Formula & Case & Theory & Remark & Result \\
\hline
SiO$_2$(101) (α-cristobalite, OSiMe3: 2.4 nm⁻², OH: 2.4 nm⁻²) & Ta atom (bonded to 5 F, and to O of the surface) of intact adsorbed TaF5, coverage 0.61 per nm² & PBEsol ΔSCF on r²SCAN+rVV10 geometries & its lab check passed, but had no case like this; one of several forms of this termination; its calibration, in a metal, may not carry over; less sure, as electrons probably drifted into a level that the hole pulls down; less sure for a transition metal in a compound & Ta 4f7/2 binding energy (referenced to the vacuum level of the adsorbate-free surface, calibrated to one measured line) 33.05 eV \\
bare θ-TaN(0001), ending in Ta & surface Ta atom (bonded to H and 3 N, and to O of the adsorbate; level with the adsorbate-free surface's top heavy atom; one of 2 alike) beside reacted EtOH (split into C2H5O (on Ta) and H (on Ta)), coverage 1.12 per nm² & PBEsol ΔSCF on r²SCAN+rVV10 geometries & its lab check passed, but had no case like this; the surface is metastable, as it has a lower form; its calibration, in a metal, may not carry over; other products may be lower & Ta 4f7/2 BE (vs. E$_F$, one-point calibration to experiment) 23.00 eV \\
clean Ta(110) & surface Ta atom (bonded to 10 Ta, and to O and C of the adsorbate; 0.1 Å above the adsorbate-free surface's top heavy atom; one of 5 alike) beside reacted W(CO)6 (split into C5O5W (on Ta) and CO (on Ta)), coverage 0.81 per nm² & r²SCAN ΔSCF on r²SCAN+rVV10 geometries & its lab check passed, but had no case like this; other products may be lower & Ta 4f7/2 BE (vs. E$_F$, one-point calibration to experiment) 22.31 eV; XPS chemical shift of Ta 4f7/2 from the substrate component 0.74 eV; Ta 4f7/2 core-level shift excluding final-state screening, relative to the same line of the substrate 0.80 eV; Ta 4f7/2 XPS shift due to final-state effects, measured from the substrate's own peak -0.06 eV \\
bare Ir(111) & Ta atom (in C8H24N4Ta; bonded to 4 N, and to 2 Ir of the surface) of the adsorbed product of the step Ta(NMe2)5 → Ta(NMe2)4* + NMe2*, coverage 0.98 per nm² & r²SCAN ΔSCF on r²SCAN+rVV10 geometries & its lab check passed, but had no case like this; its calibration, in a metal, may not carry over; the product may have lower forms; less sure for a transition metal in a compound & Ta 4f7/2 BE (vs. E$_F$, one-point calibration to experiment) 24.19 eV \\